{"compound": "CH₃O on Cp-precovered Mo(321) (2.4 Cp/nm²)", "system": "1.67 nm² cell", "method": "rev-vdW-DF2", "remark": "the layer has a lower arrangement that the search missed", "shortest bond from adsorbate O to surface Mo [Å]": 2.11, "longest C-H bond length within the adsorbate [Å]": 1.11, "C-O bond length within the adsorbate [Å]": 1.43}